Crystal & Symmetry & Method & Result \\
\hline
MgAlB4 & Immm & r2SCAN & ⟨V_Bader⟩(Mg) 4.6 Å³; ⟨V_Bader⟩(Al) 4.7 Å³; ⟨V_Bader⟩(B) 11.0 Å³ \\
Ba2CdB6O12 & R-3 & r2SCAN & ⟨V_Bader⟩(Ba) 24.2 Å³; ⟨V_Bader⟩(Cd) 14.3 Å³; ⟨V_Bader⟩(B) 1.6 Å³; ⟨V_Bader⟩(O) 15.3 Å³ \\
Al6Ag12Mg & R-3, No. 148 & r2SCAN & ⟨V_Bader⟩(Mg) 6.1 Å³; ⟨V_Bader⟩(Ag) 19.6 Å³; ⟨V_Bader⟩(Al) 12.3 Å³ \\
Sr8Pd2Pt & C2/m & r2SCAN & ⟨V_Bader⟩(Sr) 33.3 Å³; ⟨V_Bader⟩(Pd) 59.0 Å³; ⟨V_Bader⟩(Pt) 61.0 Å³ \\
C16H12Cl2CuN2O6 & P-1, No. 2 & r2SCAN+rVV10 & ⟨V_Bader⟩(N) 13.2 Å³; ⟨V_Bader⟩(H) 5.3 Å³; ⟨V_Bader⟩(Cu) 10.2 Å³; ⟨V_Bader⟩(C) 10.1 Å³; ⟨V_Bader⟩(O) 15.8 Å³; ⟨V_Bader⟩(Cl) 17.4 Å³ \\
ordered FeSb0.5As1.5 & Pm, No. 6 & r2SCAN & ⟨V_Bader⟩(Fe) 11.5 Å³; ⟨V_Bader⟩(Sb) 21.9 Å³; ⟨V_Bader⟩(As) 19.3 Å³ \\
YLiAsH & P4/nmm, No. 129 & r2SCAN & ⟨V_Bader⟩(Li) 3.5 Å³; ⟨V_Bader⟩(Y) 15.1 Å³; ⟨V_Bader⟩(As) 35.1 Å³; ⟨V_Bader⟩(H) 8.4 Å³ \\
PtZnMgO4 & Imma, No. 74 & r2SCAN & ⟨V_Bader⟩(Mg) 4.4 Å³; ⟨V_Bader⟩(Zn) 11.0 Å³; ⟨V_Bader⟩(Pt) 12.5 Å³; ⟨V_Bader⟩(O) 12.2 Å³ \\
PtIrRhHf & Pmmm, No. 47 & r2SCAN & ⟨V_Bader⟩(Hf) 11.2 Å³; ⟨V_Bader⟩(Rh) 15.2 Å³; ⟨V_Bader⟩(Ir) 17.6 Å³; ⟨V_Bader⟩(Pt) 17.6 Å³ \\
C20H18Br2O4 & P-1 & r2SCAN+rVV10 & ⟨V_Bader⟩(C) 9.7 Å³; ⟨V_Bader⟩(H) 6.1 Å³; ⟨V_Bader⟩(O) 15.8 Å³; ⟨V_Bader⟩(Br) 34.8 Å³ \\
Zn17In2 & R-3m & r2SCAN & ⟨V_Bader⟩(Zn) 15.2 Å³; ⟨V_Bader⟩(In) 23.2 Å³ \\
RhCo2YSi2 & Imma, No. 74 & r2SCAN & ⟨V_Bader⟩(Y) 14.4 Å³; ⟨V_Bader⟩(Co) 13.6 Å³; ⟨V_Bader⟩(Rh) 18.9 Å³; ⟨V_Bader⟩(Si) 12.0 Å³ \\
La4GeAsS2 & P2/m, No. 10 & r2SCAN+rVV10 & ⟨V_Bader⟩(La) 23.1 Å³; ⟨V_Bader⟩(Ge) 35.1 Å³; ⟨V_Bader⟩(As) 34.4 Å³; ⟨V_Bader⟩(S) 30.2 Å³ \\
TaSrK5P4 & Cc, No. 9 & r2SCAN+rVV10 & ⟨V_Bader⟩(K) 23.1 Å³; ⟨V_Bader⟩(Sr) 21.6 Å³; ⟨V_Bader⟩(Ta) 16.5 Å³; ⟨V_Bader⟩(P) 43.5 Å³ \\
Cs2PoCl6 & Fm-3m, No. 225 & r2SCAN+rVV10 & ⟨V_Bader⟩(Cs) 37.0 Å³; ⟨V_Bader⟩(Po) 18.1 Å³; ⟨V_Bader⟩(Cl) 32.2 Å³ \\
Pt2Pd6Zr & P4_2/mnm, No. 136 & r2SCAN & ⟨V_Bader⟩(Zr) 11.7 Å³; ⟨V_Bader⟩(Pd) 15.3 Å³; ⟨V_Bader⟩(Pt) 17.9 Å³ \\
IrRh3Y2Si4 & P-4m2, No. 115 & r2SCAN & ⟨V_Bader⟩(Y) 14.5 Å³; ⟨V_Bader⟩(Rh) 20.7 Å³; ⟨V_Bader⟩(Ir) 22.7 Å³; ⟨V_Bader⟩(Si) 12.6 Å³ \\
Mn4WNb & F-43m, No. 216 & r2SCAN & ⟨V_Bader⟩(Nb) 14.9 Å³; ⟨V_Bader⟩(W) 19.5 Å³; ⟨V_Bader⟩(Mn) 12.5 Å³ \\
PdMgCsF6 & Imma, No. 74 & r2SCAN & ⟨V_Bader⟩(Cs) 38.4 Å³; ⟨V_Bader⟩(Mg) 4.4 Å³; ⟨V_Bader⟩(Pd) 12.2 Å³; ⟨V_Bader⟩(F) 14.9 Å³ \\
Sn3Pd5Sr2 & Ibam, No. 72 & r2SCAN & ⟨V_Bader⟩(Sr) 19.2 Å³; ⟨V_Bader⟩(Pd) 23.5 Å³; ⟨V_Bader⟩(Sn) 22.6 Å³ \\
Ga3IrCo2Hf3 & P-62m, No. 189 & r2SCAN & ⟨V_Bader⟩(Hf) 13.7 Å³; ⟨V_Bader⟩(Co) 17.0 Å³; ⟨V_Bader⟩(Ir) 21.2 Å³; ⟨V_Bader⟩(Ga) 15.0 Å³ \\
NpAgI6 & C2/m, No. 12 & r2SCAN+rVV10 & ⟨V_Bader⟩(Ag) 20.1 Å³; ⟨V_Bader⟩(Np) 21.0 Å³; ⟨V_Bader⟩(I) 45.7 Å³ \\
Al2Mg7Ba3 & R-3m, No. 166 & r2SCAN & ⟨V_Bader⟩(Ba) 32.6 Å³; ⟨V_Bader⟩(Mg) 23.4 Å³; ⟨V_Bader⟩(Al) 49.5 Å³ \\
ZrTm3K3S8 & R-3m, No. 166 & r2SCAN+rVV10 & ⟨V_Bader⟩(K) 21.0 Å³; ⟨V_Bader⟩(Tm) 14.3 Å³; ⟨V_Bader⟩(Zr) 12.6 Å³; ⟨V_Bader⟩(S) 32.3 Å³ \\
NiAgF3 & Cmcm, No. 63 & r2SCAN+U & ⟨V_Bader⟩(Ag) 16.9 Å³; ⟨V_Bader⟩(Ni) 8.6 Å³; ⟨V_Bader⟩(F) 11.6 Å³ \\
Mn2AtCl3 & P-3m1 & r2SCAN+U+rVV10 & ⟨V_Bader⟩(Mn) 12.1 Å³; ⟨V_Bader⟩(At) 47.1 Å³; ⟨V_Bader⟩(Cl) 29.8 Å³ \\
CsFeF4 & Pmma & r2SCAN+U & ⟨V_Bader⟩(Cs) 33.0 Å³; ⟨V_Bader⟩(Fe) 7.2 Å³; ⟨V_Bader⟩(F) 14.9 Å³ \\
La4SbPTe2 & P2/m, No. 10 & r2SCAN+rVV10 & ⟨V_Bader⟩(La) 24.1 Å³; ⟨V_Bader⟩(Sb) 42.2 Å³; ⟨V_Bader⟩(P) 34.8 Å³; ⟨V_Bader⟩(Te) 43.2 Å³ \\
NiAu3Zn6 & P21/m & r2SCAN & ⟨V_Bader⟩(Ni) 12.8 Å³; ⟨V_Bader⟩(Au) 20.0 Å³; ⟨V_Bader⟩(Zn) 12.1 Å³ \\
Ga3NiMg4 & Pmm2, No. 25 & r2SCAN & ⟨V_Bader⟩(Mg) 6.9 Å³; ⟨V_Bader⟩(Ni) 26.9 Å³; ⟨V_Bader⟩(Ga) 29.2 Å³ \\
IrRhNb2 & P4/mmm, No. 123 & r2SCAN & ⟨V_Bader⟩(Nb) 13.1 Å³; ⟨V_Bader⟩(Rh) 17.0 Å³; ⟨V_Bader⟩(Ir) 19.7 Å³ \\
FrCmTe4 & P4/nbm, No. 125 & r2SCAN+rVV10 & ⟨V_Bader⟩(Fr) 45.8 Å³; average Bader volume of Cm 21.5 Å³; ⟨V_Bader⟩(Te) 39.7 Å³ \\